Simulation summary

crystal  space group  system  method  remark  result
adsorbed ruthenium cluster of 2 atoms on single-layer WS2  -  -  r²SCAN+rVV10  this method missed its lab check; reactions weren't searched for, so a lower one may exist  energy of the surface-bond-breaking configuration relative to the lowest-energy intact configuration -1.45 eV
clean Mo(110)  -  reaction Mo(PhEt)2 → C16H19Mo* + H* (by C-H scission; Mo(PhEt)2 = bis(ethylbenzene)molybdenum) at a full inhibitor layer of butanethiol (bound by BuSH → C4H9S* + ½ H2; 5.9 per nm²), supercell area 1.54 nm², p_gas = 10 Pa  transition-state theory on r²SCAN+rVV10  not checked against measurements; a structure isn't fully relaxed; from a constrained structure, not a true saddle; the final products' energy is unknown; the inhibitors move aside, over an unknown barrier; with estimated vibrations  log10 of the site-normalised net rate (s⁻¹) at 150 °C, parallel reactions not considered -49.3; log10 of the site-normalised net rate (s⁻¹) at 250 °C, parallel reactions not considered -40.3; log10 of the site-normalised net rate (s⁻¹) at 350 °C, parallel reactions not considered -34.1
non-crystalline SiO2 carrying 4.1 OH per nm² of surface  -  C atom (bonded to 3 H and C; C-C 1.53 Å; one of 2 alike) of intact adsorbed Hf(NEtMe)4, areal coverage of 0.69 per square nanometer  r²SCAN ΔSCF on r²SCAN+rVV10 geometries  not checked against measurements; one small patch, and a learned potential made the glass; the surface is metastable, as it has a lower form; at best metastable, as a reacted form is lower  C 1s photoelectron peak shift on the binding-energy scale, taking C bonded to 3 H and one C in vapor-phase TEMAH as zero 0.30 eV; initial-state part of the C 1s shift (relative to C bonded to 3 H and C in gaseous Hf(NEtMe)4) 1.01 eV; final-state (screening) part of the C 1s shift (relative to C bonded to 3 H and C in gaseous Hf(NEtMe)4) -0.71 eV
non-crystalline TiO2 with 4.1 surface OH groups per square nanometer  -  reaction O-H* + MoOF4 → O-MoOF3* + HF, supercell area 1.46 nm², p_gas = 10 Pa  transition-state theory on r²SCAN+rVV10  not checked against measurements; one patch of a glass that a learned potential made  Arrhenius desorption energy E_des of the gaseous product, T = 250 °C 0.52 eV; log10 of the pre-exponential factor for product desorption in s⁻¹ at 250 °C 16.0; decadic logarithm of the rate constant for release of the gaseous product from the surface in s⁻¹ at 250 °C 11.1
(Al, H) co-doped anatase TiO2 (1 Al_Ti + 1 H_i in 16 f.u.)  -  most stable configuration found, fully relaxed cell, P1 symmetry  r²SCAN+rVV10  not checked against measurements  shortest cell length 3.769 Å; median of the lattice constants a, b and c 3.775 Å; largest unit cell length 9.498 Å; V/f.u. 33.79 Å3; maximum ionic displacement relative to the ideal sites 0.37 Å
GaAs  F-43m  ordered alloy with S on 1 of 8 As sites, neutral Ga8As7S cell of symmetry F-43m, in tension along [111], other stresses relaxed  r²SCAN  -  true stress at 1% elongation 1.00 GPa; true stress at 2.5% elongation 2.44 GPa; true stress at 5% elongation 4.85 GPa; true stress at 7.5% elongation 7.05 GPa; true stress at 10% elongation 8.79 GPa; true stress at 11.2% elongation 9.17 GPa
amorphous Si3N4  -  reaction Si-N + HCl → Si-Cl + H-N of one molecule with one Si-N bond, at one 1.74 Å bond picked for a low transition state, with the attacked Si bonded to 4 N, and the leaving N to 3 Si at angles of 91° and 124° to the bond  rev-vdW-DF2 on r²SCAN+rVV10 geometries  the same calculation in r2SCAN+rVV10 missed its lab check on reaction energies; a learned potential made the glass; the molecule falls apart with no barrier; the attacked bond doesn't fully break  E(product) − E(empty glass) − E(free molecule) 1.64 eV
RuAl (ruthenium monoaluminide)  Pm-3m  (430) face, unreconstructed stepped surface with (110) terraces, edge termination favoured by PBEsol at midpoint chemical potentials, minimum coordination number 8 (on Al), Al-enriched by 0.5 atoms per period vs. bulk and terraces  PBEsol  not checked against measurements  E_surf (chemical potentials midway between the pure elements' limits) 2.39 J/m^2
CH3CH2C(O)CHCCHCHCH adsorbed on the Ru(0001) surface  -  -  r²SCAN+rVV10//rev-vdW-DF2  the same calculation in rev-vdW-DF2 missed its lab check  E_form (ref. CH4(g), H2O(g), H2(g)) 6.55 eV
gaseous GaMe2(PH3)  -  name: dimethyl(phosphine)gallium  ωB97M-V without VV10//ωB97X-D3(BJ)  not checked against measurements  static electronic polarizability (α_xx + α_yy + α_zz)/3 15.6 Å3
monoclinic HfO2  P21/c  Ti on Hf's site next to a vacancy of O, charge -1, spin 1/2, on the O site with 3 Hf at a mean 2.08 Å, about C1 symmetry, nucleus: Hf with 6 O at 2.03 to 2.27 Å, 3.31 Å from the atom with the most spin  HSE06  hardly checked against measurements for such a metal; the isotropic part lacks core polarization  smallest-magnitude principal value of the ¹⁷⁷Hf hyperfine tensor -34.3 MHz; ¹⁷⁷Hf HFC principal value A_ii (second largest in magnitude) -36.7 MHz; hafnium-177 hyperfine interaction tensor eigenvalue farthest from zero -40.8 MHz
scission of surface-bound CCCCC into surface-bound CCCC and a carbon adatom on the Al/Rh termination of RhAl(110)  -  -  harmonic transition-state theory on optB88-vdW//rev-vdW-DF2  the same calculation in rev-vdW-DF2 missed its lab check on barriers  log10(k_f/s⁻¹) at 200 °C -11.0; log10(k_f/s⁻¹) at 300 °C -7.0; log10(k_f/s⁻¹) at 400 °C -4.1; log10 of the reverse rate coefficient in s⁻¹ per surface site at 300 °C, for unit coverages of the reacting species 2.0
a-InGaZnO4 obtained at a quenching rate of 3 K ps⁻¹  -  Ga atom (bonded to 5 O; 3.50 Å from the defect) at an O vacancy (charge 0; the missing O was bonded to 1 In, 1 Ga and 1 Zn; nearest metals Ga at 1.5 Å, Zn at 1.8 Å, In at 1.8 Å, In at 3.4 Å and Zn at 3.4 Å)  r²SCAN  such values missed their lab check; a learned potential made the glass  C_Q(⁷¹Ga) 21.8 MHz; η_Q 0.27
Si0.5Ge0.5(100)-(2×1) surface with one H on each dimer atom, after Br has replaced 6.5 H per nm²  -  removal of one surface atom as GeBr(g), surface area of 1.23 nm² per cell  HSE06//r²SCAN+rVV10  not checked against measurements; an upper bound; one random arrangement of the alloy  energy required for removal at the least strongly held site found, any ligands being taken from the surface 4.78 eV
perovskite BaTiO3  -  (110) film at -2% biaxial strain, space group Amm2, pseudocubic axes a ≤ b  LDA  the same calculation in r2SCAN+rVV10 missed its lab check; the cell is polar, so this may be a frozen ferroelectric's response; r2SCAN+rVV10 missed a lab check of how strain shifts anatase's soft mode  wavenumber of the soft transverse optical phonon polarised along a 173 cm⁻¹; soft-mode frequency ω_s in the b direction 173 cm⁻¹; c-axis soft-mode frequency 148 cm⁻¹; soft-mode fraction of the ionic dielectric tensor component ε_ion,aa 0.11; soft-mode dielectric strength normalised to the sum over all polar phonons (E ∥ b) 0.12; relative contribution of the soft mode to the lattice dielectric constant along c 0.98
amorphous oxide with a metal composition of In:Ga:Zn = 4:2:3  -  O atom (bonded to 2 In and 2 Zn; 3.20 Å from the defect) at interstitial H (charge +1; as a hydroxyl; nearest metals Ga at 2.4 Å, Zn at 2.5 Å, In at 2.5 Å, Zn at 2.7 Å and In at 2.7 Å)  LAK on r²SCAN geometries  such values missed their lab check; a learned potential made the glass  oxygen-17 quadrupolar coupling C_Q 1.91 MHz
product complex of the gas-phase reaction CoCp2 + SiH(NH2)3 → CoHCp + Si(NH2)3(cyclo[CHCHCHCHCH])  -  doublet; second reactant: a molecular model of a hydride on nitride; surface modeled: silicon nitride  ωB97X-D3(BJ)  -  distance between the Co and C atoms whose bond is broken in the reaction 3.37 Å; Mayer bond order of the reaction's scissile Co–C bond 0.00; distance between the Si and H atoms whose bond is broken in the reaction 3.05 Å; Mayer bond order of the reaction's scissile Si–H bond 0.00; Co–H distance (bond formed in the reaction) 1.51 Å; Co-H Mayer bond order (bond formed by the reaction) 0.89
gas-phase ion-pair formation e⁻ + SbH2(tBu) → SbH2⁻ + tBu⁺ + e⁻  -  -  B2GP-PLYP-D3(BJ)//ωB97X-D3(BJ)  not checked against measurements  thermodynamic threshold (T = 0 K) 7.52 eV
gas-phase reaction WOF4(NHMe2) → WOF4 + HNMe2  -  -  PBE0-D3(BJ)  -  length of the W-N bond to the dissociating ligand before dissociation 2.424 Å; overall Wiberg-Mayer bond order between the leaving ligand and the rest of the complex 0.24; relaxed force constant of the dissociating bond 88 N/m; q_Bader(leaving ligand) in the reactant 0.13 e; D_e (frozen fragment geometries) 142 kJ mol⁻¹
gas-phase dissociation Cu(acac)(N2)⁺ → Cu(N2)⁺ + acac  -  acac: acetylacetonato  ωB97M-V//ωB97X-D3(BJ)  not checked against measurements  D(0 K) 3.00 eV
H⁻ formation from gas-phase AsHBr2⁻ by neutral loss of AsBr2  -  -  ωB97M-V//ωB97X-D3(BJ)  not checked against measurements  D(0 K) 3.88 eV
the gas-phase dissociative ionization e⁻ + SnF4(PMe3) → SnF4⁺ + PMe3 + 2 e⁻  -  -  ωB97M-V//ωB97X-D3(BJ)  not checked against measurements  thermodynamic threshold (T = 0 K) 15.41 eV
beta-gallium sesquioxide  -  N incorporated on the O sublattice (N_O), 4-fold Ga-coordinated O site, mean distance 2.01 Å, total magnetic moment 1 μB for q = 0 and 0 μB for q = -1, metastable configuration for q = 0  HISS  such values missed their lab check  vertical emission energy for radiative capture of an electron by the defect in charge state 0 1.19 eV; E_abs for electron photoemission to the conduction band from q = -1 (vertical) 4.43 eV
a-Hf0.5Zr0.5O2/a-SiO2 stack  -  model's 9 O atoms bonded to one Hf and one Si in the amorphous SiO2 in a stack  PBEsol on HSE06 geometries  atoms' shifts narrowly missed their lab check; one small model of the interface; includes this model's interface dipole  average initial-state binding-energy shift ΔE_B of the O 1s level from its mean in the interior of the amorphous Hf0.5Zr0.5O2 -0.47 eV; lowest initial-state shift ΔE_B of the O 1s level relative to its mean in the interior of the amorphous Hf0.5Zr0.5O2 -0.72 eV; O 1s ΔBE_max (initial state, vs. a-Hf0.5Zr0.5O2 interior mean) -0.12 eV